Computed values

Rh2Co3 [R-3m], (11-20) surface, 10.3 Å film by GGA-PBEsol -> net spin moment 1.27 μB per atom
CrPt4Ni3 [C2/m] by GGA-PBEsol (remark: doubtful: it relaxed to a cell whose proportions differ from the given one's by over 8%) -> electronic density of states near the Fermi level (within about 0.4 eV) 1.397 states/eV per atom, spin polarisation in the vicinity of the Fermi level 4.60 %, maximum local spin moment 2.113 μ_B
antiperovskite Ti3AlC, Sc-on-Ti substitution (ScTi), 1 of 24 replaced by OFR2 -> electronic density of states near the Fermi level (within about 0.4 eV) 0.659 states/eV per atom
Zn2SnO4 [Cmmm], (110) slab, 14.4 Å slab by HSE06 -> surface energy σ 0.45 J m-2
CsYSnCl6 [P312] by HSE12s (remark: doubtful) -> directionally averaged hole effective mass (harmonic mean) 6.691 m0
Ta7W5 [Cmmm] by LDA -> electronic density of states near the Fermi level (within about 0.4 eV) 0.817 states/eV per atom
HfTa3C2 [P-3m1], Ti-on-Hf substitution (TiHf), 1 of 6 replaced by r2SCAN+SOC -> electronic density of states near the Fermi level (within about 0.4 eV) 0.479 states/eV per atom
SnGe4 [I41/a] by r2SCAN+SOC -> electronic density of states near the Fermi level (within about 0.4 eV) 0.024 states/eV per atom
C3Se2Cl4 [P21/m], neutral Cl-on-Se antisite, 36-atom cell, from the pure elements by r2SCAN+D3(BJ) -> formation energy E_f 0.78 eV
YAuCuSi2 [I-4m2], (100) slab, 8.1 Å slab by HSEsol (remark: doubtful) -> electronic density of states near the Fermi level (within about 0.2 eV) 0.309 states/eV per atom
Fe2PdAl2B2 [Cmmm], neutral missing B atom (VB), 35-site supercell by HISS (remark: doubtful) -> total spin magnetic moment of the cell 18.97 μ_B
Ta2TiSiC4 [P3m1], (11-20) slab, 8.2 Å slab by HSE06 -> work function Φ 3.91 eV